DFT results

Within harmonic transition-state theory on rev-vdW-DF2, the reaction Ir(CH2CHCH2)(CO)* → Ir(CO)* + CH2CHCH2* on Al/Ir-terminated IrAl(110) (remark: this method missed its lab check on barriers) is found to have a log10 of the forward rate constant in s⁻¹ (200 °C) of 0.2, a log10 of the forward rate constant in s⁻¹ (300 °C) of 2.3, a log10 of the forward rate constant in s⁻¹ (400 °C) of 3.8 and a log10 of the backward rate constant in s⁻¹ (300 °C, per site at unit coverages) of 5.9.
An O atom (bonded to 2 In and 1 Zn; 3.55 Å from the defect) at an O vacancy holding two H (charge 0; as two H on metals; the missing O was bonded to 2 In and 1 Zn; nearest metals In at 2.1 Å, In at 2.5 Å, Zn at 2.5 Å, Zn at 2.6 Å and Zn at 3.7 Å) in low-density amorphous InGaZnO4 (4.75 g/cm³) was studied in r2SCAN (remark: such values missed their lab check; a learned potential made the glass), where its quadrupole coupling C_Q of ¹⁷O equals 5.49 MHz and its field-gradient asymmetry η equals 0.64.